Calculated properties

Q: What does revTPSS give for a neutral missing Si atom (VSi) in YbPd₂Si₂ (I4/mmm) (25 atoms per supercell)?
A: The N(E) within ~0.4 eV of EF is 0.505 states/eV per atom.

Task: estimate the PBEsol result for Co substituting for Ni (CoNi) in CuNiP (F4̄3m) (substituted fraction x = 1/8).
Answer: N(E) within ~0.4 eV of EF 0.601 states/eV per atom

Q: What does PBEsol give for a neutral missing Ti atom (VTi) (site 1 of 5) in Ti₁₂InSn₃ (Pmmm) (32 atoms per supercell)?
A: The N(E) within ~0.4 eV of EF is 1.435 states/eV per atom.

Task: estimate the MS-PBEl result for Pt2SnSb3 (Pm).
Answer: N(E) within ~0.4 eV of EF 0.261 states/eV per atom